Calculated properties

Q: What does r²SCAN and r²SCAN+rVV10 give for CsBi2Br7 (space group #2)?
A: The low-frequency dielectric constant is 11.

Task: estimate the r2SCAN result for Rh2O3 (space group Pbcn).
Answer: low-frequency dielectric constant 17

Task: estimate the r2SCAN result for NaNbO3 (space group #161).
Answer: low-frequency dielectric constant 39
Measurements on NaNbO3 (perovskite, Pbcm) find a static permittivity of 350.

Q: What does r²SCAN and r²SCAN+rVV10 give for Cs2Tb6N2Te7 (space group #12)?
A: The low-frequency dielectric constant is 15.